Simulation summary

AgRh2La2 (P2/m, monoclinic), -1.2% biaxial strain in the (001) plane
functional: PET-MAD-S 1.6 (machine-learned potential)
wavenumber of the lowest-lying optical phonon at the Brillouin zone centre (negative if imaginary): 55.19 cm^-1

HfFe4Si3 (P4/mmm, tetragonal), -3% biaxial strain in the (001) plane, other dimensions held
functional: HSE06
wavenumber of the lowest-lying optical phonon at the Brillouin zone centre (negative if imaginary): 194.7 cm^-1

B4 MgSe, -3% biaxial strain in the (10-10) plane
functional: PBEsol+D3(BJ)+SOC
wavenumber of the lowest-lying optical phonon at the Brillouin zone centre (negative if imaginary): 47.55 cm^-1

CaTaP2 (R-3m)
functional: PBEsol
wavenumber of the lowest-lying optical phonon at the Brillouin zone centre (negative if imaginary): 141.7 cm^-1

MnPb2O3 (Immm, orthorhombic)
functional: HSE06
remark: not the ground state
wavenumber of the lowest-lying optical phonon at the Brillouin zone centre (negative if imaginary): -116.9 cm^-1

Al2Sc5N7 (R-3m, rhombohedral), +1.5% biaxial strain in the (0001) plane
functional: PBEsol
wavenumber of the lowest-lying optical phonon at the Brillouin zone centre (negative if imaginary): 89.81 cm^-1
average κL at 300 K: 15.45 W m⁻¹ K⁻¹
κL perpendicular to c at 300 K: 15.39 W m⁻¹ K⁻¹
c-axis lattice thermal conductivity at 300 K: 15.57 W m⁻¹ K⁻¹
average κL at 300 K (isotopically pure): 15.45 W m⁻¹ K⁻¹

Ru3Zr2Hf (P4/mmm, tetragonal), -1.5% uniaxial strain along [001]
functional: r2SCAN
wavenumber of the lowest-lying optical phonon at the Brillouin zone centre (negative if imaginary): 80.51 cm^-1

In4SnTe7 (P-3m1, trigonal), on the lattice of SnSb4Te7
functional: r²SCAN+rVV10
wavenumber of the lowest-lying optical phonon at the Brillouin zone centre (negative if imaginary): -57.02 cm^-1